rev-vdW-DF2 gives a 3-atom Sb cluster on bare monoclinic HfO2(-111) (lowest form found, unreacted with the surface) (remark: the same calculation in r2SCAN+rVV10 missed its lab check) a binding energy per atom against isolated adatoms (positive if bound) of 1.25 eV, an energy to detach one atom as an isolated adatom of 1.75 eV and a binding energy per atom against free atoms (positive if bound) of 2.50 eV.

r2SCAN ΔSCF on r2SCAN+rVV10 geometries predicts that a surface N atom (bonded to Si, and to W of the adsorbate; accepting an H bond from N; 0.1 Å below the adsorbate-free surface's top heavy atom) beside the adsorbed product of the step N-H* + WF6 → N-WF5* + HF on (0001)-oriented β-Si₃N₄ with surface concentrations of 6.0 × 10¹⁴ NH₂/cm² and 6.0 × 10¹⁴ NH/cm² (0.67 nm⁻² coverage) (remark: its lab check passed, but had no case like this; the product may have lower forms) has a core-level N 1s binding energy (from the vacuum level of the adsorbate-free surface, calibrated to one measured line) of 400.39 eV, a core-level N 1s binding-energy shift (relative to the substrate's own line) of -0.03 eV, an initial-state part of the N 1s shift (relative to the substrate's own line) of 0.12 eV and a final-state (screening) part of the N 1s shift (relative to the substrate's own line) of -0.15 eV.

transition-state theory on r2SCAN+rVV10 gives the reaction O-H* + Ru(EtCp)2 → O-Ru(EtCp)* + EtCpH (Ru(EtCp)2 = bis(ethylcyclopentadienyl)ruthenium) at a full inhibitor layer of dichlorodimethylsilane (bound by SiMe2Cl2 + H* → SiC2H6Cl* + HCl; 2.8 per nm²), less one molecule per cell, on amorphous SiO2 with 4.1 OH per nm² (1.45 nm² cell, gas at 10 Pa) (remark: not checked against measurements; one patch of a glass that a learned potential made; the slab has a lower form; with estimated vibrations) a Arrhenius activation energy of the reaction from the adsorbed state (250 °C) of 2.52 eV, a log10 of the prefactor of the reaction from the adsorbed state in s⁻¹ (250 °C) of 11.1, a log10 of the rate constant of the reaction from the adsorbed state in s⁻¹ (250 °C) of -13.2, a log10 of the reverse rate constant in s⁻¹ (250 °C) of 6.5, a Arrhenius activation energy of desorption of the gaseous product (250 °C) of 0.77 eV and a log10 of the prefactor of desorption of the gaseous product in s⁻¹ (250 °C) of 17.7.

optB88-vdW//rev-vdW-DF2 gives *AlBrCl₂ → *AlBrCl + *Cl on Al₃Ti(110) (Al-terminated) (remark: the same calculation in rev-vdW-DF2 missed its lab check) an activation barrier from the adsorbed reactant of 0.23 eV and an energy of the transition state relative to the gas-phase reactant of -1.87 eV.

HISS gives the N_O defect in a-In-Zn-O (In/Zn = 2/1) (on O site, pre-defect bond distances to Zn/In/In = 1.90/2.05/2.08 Å, EC − EF = 0, w.r.t. ½N₂ and ½O₂) (remark: a learned potential made the glass; not checked against measurements, and a related check on crystals missed; a single hole may be bound too weakly; one site in one model) a formation energy (charge 0) of 4.44 eV.

r2SCAN+rVV10//rev-vdW-DF2 predicts that solid Al(C4H14BN2)2H (C4H14BN2 has SMILES CN(C)[BH2-]N(C)C) (molecular crystal, space group Pnn2, 2 formula units per primitive cell, an ordered model of a disordered crystal) (remark: the same calculation in rev-vdW-DF2 missed its lab check on differences between like compounds) has a static sublimation energy (no vibrations) of 108.6 kJ/mol and a sublimation enthalpy at 298 K of 105.1 kJ/mol.

scalar-relativistic LDA gives the C–Ar pair (neutral atoms, isolated) (lowest-energy state found, with respect to the isolated atoms) (remark: not checked against measurements) an interaction energy (0.8 Å apart) of 72.00 eV, an interaction energy (0.9 Å apart) of 42.30 eV, an interaction energy (1 Å apart) of 24.76 eV, an interaction energy (1.1 Å apart) of 14.52 eV, an interaction energy (1.2 Å apart) of 8.547 eV and an interaction energy (1.3 Å apart) of 5.040 eV.

r²SCAN gives interstitial H neighboring a C self-interstitial in diamond (C) (charge +1, Cs symmetry, local vibrational mode: the 3rd highest of 6 found about its light atoms, a bend or wag of H across its bond to C) an isotope shift of the harmonic wavenumber (¹³C in place of ¹²C at the defect's C) of -24.2 cm-1 and an isotope shift of the harmonic wavenumber (¹³C in place of ¹²C at a C 1.30 Å from the defect's C) of -18.4 cm-1.

RPBE predicts that the (30-31) twin boundary in WC-type MoP (remark: not checked against measurements; the cut leaves faces that lie above the crystal's plain ones) has a work of separation of 2.92 J/m².

PBEsol on HSE06 geometries predicts that N on the C site neighboring F on the C site in 4H-SiC [P6₃mc] (4H polytype, charge +1, spin 1/2, on the hexagonal site of C and the quasi-cubic site of C, about C1 symmetry, nucleus: F with 1 Si at 1.61 Å, part of the defect, 2.24 Å from the atom with the most spin) (remark: this charge is never the stable one) has a net spin on the atom (in its Voronoi cell) of 0.047 electrons.

LC-ωPBE-D3(BJ)/SMD//B3LYP-D4 gives the aqueous cleavage of the Si-O bond of SiF3-OSi(CH3)3 (a cluster model of a silylated oxide or low-k film) by HF with H3O⁺ (reactants plus 3 explicit H2O, preformed etchant complex conc. 1 M, associative mechanism) (remark: this method missed its lab check) a Gibbs energy of the reactant complex relative to the separated reactants (25 °C) of 37.7 kJ/mol, a Gibbs energy of the first transition state relative to the separated reactants (Si-F forms and H transfer, 25 °C) of 59.5 kJ/mol, a Gibbs energy of the first intermediate relative to the separated reactants (adduct, 25 °C) of 37.4 kJ/mol, a Gibbs energy of the second transition state relative to the separated reactants (H transfer, 25 °C) of 37.5 kJ/mol, a Gibbs energy of the second intermediate relative to the separated reactants (adduct, 25 °C) of 27.9 kJ/mol and a Gibbs energy of the third transition state relative to the separated reactants (Si-O forms, 25 °C) of 36.0 kJ/mol.

scalar-relativistic r2SCAN predicts that the O–La pair (neutral atoms, isolated) (lowest electronic state found, head-on collision, vs. center-of-mass energy) (remark: not checked against measurements) has a distance of closest approach (at 300 eV) of 0.698 Å and a distance of closest approach (at 1000 eV) of 0.4753 Å.

ωB97M-V//ωB97X-D3(BJ) predicts that the gas-phase ion-pair formation e⁻ + MoCp2F → MoCp2⁺ + F⁻ + e⁻ (remark: not checked against measurements) has a thermochemical threshold energy at 0 K of 7.01 eV.

r2SCAN + spin-orbit coupling + Boltzmann transport with a constant mean free path predicts that koutekite (Cu₅As₂) (r2SCAN-optimized geometry with lattice parameters c < a < b) (remark: the same calculation in r2SCAN missed its lab check) has an apparent carrier density from the size of the mean Hall coefficient at 295 K of 5.53 ×10²² cm⁻³ and a Hall mobility at 295 K per nm of mean free path of 0.803 cm²/(V s).

RPBE predicts that Mo on the Al site in L12 Al₃Sc (remark: not checked against measurements) has a lowest principal value of the elastic dipole (positive if it expands the crystal) of -0.1 eV, a middle principal value of the elastic dipole (positive if it expands the crystal) of -0.1 eV and a highest principal value of the elastic dipole (positive if it expands the crystal) of 3.9 eV.

DD-PBE0 + transition-state theory with r2SCAN prefactors gives an O vacancy holding two H in amorphous In-Ga-Zn oxide (In:Ga:Zn = 1:3:2) (mean across sites) (remark: a learned potential made the glass; not checked against measurements) a log10 of the lowest-barrier hop's rate per second (charge 0, H moves among the metals, at 100 °C) of 4.2, a log10 of the lowest-barrier hop's rate per second (charge 0, H moves among the metals, at 250 °C) of 6.3 and a log10 of the lowest-barrier hop's rate per second (charge 0, H moves among the metals, at 400 °C) of 7.9.